First-principles data

beta-Ga2O3(010) bearing 5.8 terminal OH/nm² and 5.8 bridging OH/nm², etch step *Ga + *OH + HF(g) + H2O(g) → *Ga-F + H2O(g) + H2O(g) (HF turning OH into H2O, with H2O as the proton's relay), in-plane cell area of 1.37 nm² by HSE06-D3(BJ)//r2SCAN+rVV10 => calculated electronic gap of the starting thin slab model, counting surface states 4.62 eV, HOMO level of the slab before the etch step (E_vac = 0) -7.80 eV, E_LUMO (slab, before reaction, vs. vacuum) -3.18 eV, calculated E_LUMO − E_HOMO of the reacted thin slab (surface states counted, any gas product removed) 4.53 eV, top of the slab's occupied states relative to vacuum at the end of the step, with any evolved gas removed -8.06 eV, lowest unoccupied eigenvalue of the reacted slab, referenced to the vacuum level, with no gas-phase products present -3.53 eV
hydroxylated α-cristobalite SiO2(101) (single silanols, 4.9 OH/nm²), reaction O-SiCl3* + OH → O-SiCl2(OH)* + Cl (ligand's substitution by a radical; following O-H* + SiCl4 → O-SiCl3* + HCl; the grafted Si is bonded to one O of the surface), simulation cell of area 1.63 nm² by HSE06-D3(BJ)//r2SCAN+rVV10 => calculated E_gap (thin slab, incl. surface states, before reaction) 7.70 eV, E_HOMO (slab, vs. vacuum, before reaction) -9.14 eV, pre-reaction slab LUMO (vs. vacuum) -1.44 eV, calculated electronic gap of the thin slab model with its surface states in the TS structure 3.90 eV, calculated electronic gap of the thin slab model with its surface states following the reaction and release of any volatile product 7.64 eV, top of the slab's occupied states referenced to vacuum after the step once any gaseous product has left -9.11 eV
slab of Si(111) in which every first-layer atom is bonded to one CH3, etch step (*Si)3Si(CH3) + HF(g) + HF(g) → (*Si)3SiF + CH4(g) + HF(g) (HF replacing CH3, with a second HF as the proton's relay), in-plane cell area of 1.15 nm² by HSE06-D3(BJ)//r2SCAN+rVV10 (remark: its k-points omit Γ, so the gap may be too wide) => calculated electronic gap of the starting thin slab model, counting surface states 1.81 eV, HOMO level of the slab before the etch step (E_vac = 0) -4.37 eV, E_LUMO (slab, before reaction, vs. vacuum) -2.56 eV, calculated thin-slab bandgap (transition state, surface states included) 1.80 eV, calculated E_LUMO − E_HOMO of the reacted thin slab (surface states counted, any gas product removed) 1.80 eV, top of the slab's occupied states relative to vacuum at the end of the step, with any evolved gas removed -4.58 eV
β-Si3N4(10-10) with 4.5 NH2 and 4.5 NH per nm², etch step (*N)2SiF2 + HF(g) → (*N)SiF3 + *NH (HF breaking the Si-N back bond; once the site has reacted with 1 HF), 1.32 nm² cell by HSE06-D3(BJ)//r2SCAN+rVV10 => calculated electronic gap of the starting thin slab model, counting surface states 4.73 eV, HOMO level of the slab before the etch step (E_vac = 0) -5.59 eV, E_LUMO (slab, before reaction, vs. vacuum) -0.86 eV, calculated thin-slab bandgap (transition state, surface states included) 4.90 eV, calculated bandgap of the thin slab with surface states in the adsorbed-product configuration 4.68 eV
fluorinated α-Al2O3(0001) (5.1 nm⁻² terminal F, 5.1 nm⁻² bridging F), etch step *AlF2 + *O + HF(g) + H2O(g) → *AlF2-F + *O-H + H2O(g) (HF splitting its H-F bond over AlF2 and O, with H2O as the proton's relay), in-plane cell area of 1.37 nm² by HSE06-D3(BJ)//r2SCAN+rVV10 => calculated electronic gap of the starting thin slab model, counting surface states 7.61 eV, HOMO level of the slab before the etch step (E_vac = 0) -11.20 eV, E_LUMO (slab, before reaction, vs. vacuum) -3.60 eV
F-terminated Ge(100)-(2×1) (one F per dimer atom), etch step (*Ge)2(*GeF)GeF + MeOH(g) → (*Ge)2(*GeF)Ge(OCH3) + HF(g) (MeOH replacing F), in-plane cell area of 1.28 nm² by r2SCAN+rVV10 (remark: its k-points omit Γ, so the gap may be too wide) => calculated electronic gap of the starting thin slab model, counting surface states 1.36 eV, calculated thin-slab bandgap (transition state, surface states included) 1.34 eV, calculated E_LUMO − E_HOMO of the reacted thin slab (surface states counted, any gas product removed) 1.36 eV
hydrogen-passivated Si0.5Ge0.5(100)-2×1 surface with a single H bonded to every dimer atom, etch step (*Ge)2(*SiH)Ge• + HCl(g) → (*Ge)2(*SiH)GeCl + H(g) (the dangling bond taking Cl from HCl), in-plane cell area of 1.22 nm² by HSE06-D3(BJ)//r2SCAN+rVV10 (remark: its k-points omit Γ, so the gap may be too wide; one random arrangement of the alloy) => calculated electronic gap of the starting thin slab model, counting surface states 1.24 eV, HOMO level of the slab before the etch step (E_vac = 0) -5.15 eV, E_LUMO (slab, before reaction, vs. vacuum) -3.92 eV, calculated thin-slab bandgap (transition state, surface states included) 1.98 eV, calculated E_LUMO − E_HOMO of the reacted thin slab (surface states counted, any gas product removed) 2.05 eV, top of the slab's occupied states relative to vacuum at the end of the step, with any evolved gas removed -5.60 eV
adsorbate-free In0.5Ga0.5As(110), etch step COF2(g) → COF (on 1 As) + F (on 1 In) (COF2 breaking its C-F bond), in-plane cell area of 1.46 nm² by HSE06-D3(BJ)//r2SCAN+rVV10 (remark: its k-points omit Γ, so the gap may be too wide; the alloy is an ordered stand-in) => calculated electronic gap of the starting thin slab model, counting surface states 1.97 eV, HOMO level of the slab before the etch step (E_vac = 0) -5.54 eV, E_LUMO (slab, before reaction, vs. vacuum) -3.56 eV, calculated bandgap of the thin slab with surface states in the adsorbed-product configuration 1.99 eV